formula	space group	case	method	calculated band gap E_g [eV]
hexagonal Mo-Ru-Co compound MoRu4Co	P-6m2, No. 187	(11-20)-oriented surface, film thickness 8.1 Å	HSE	0.00
monoclinic WSb2S	C2/m, No. 12	(1 1 0)-oriented surface, film thickness 15.6 Å	HSE	0.00
La3CuO6	P2/m	(110) surface, 9.5 Å film	HSE	2.28
trigonal Rh-Cu-Al compound RhCu3Al6	P3m1, No. 156	(11-20)-oriented surface, film thickness 4.1 Å	HSE	0.00
HfPtSi2	Pmn21	(010) surface, 11.4 Å film	r2SCAN+rVV10	0.00
cubic Ta-Ni-Ga compound TaNi2Ga	Fm-3m, No. 225	(1 1 0)-oriented surface, film thickness 8.4 Å	GGA-PBEsol	0.00
trigonal Mg2Al2Se3Te2	P-3m1, No. 164	ultrathin sheet, 1 ML	DFT-LDA	1.97
orthorhombic ScSCl	Pmmn, No. 59	ultrathin sheet, number of layers: 3	HSE06+D3	3.17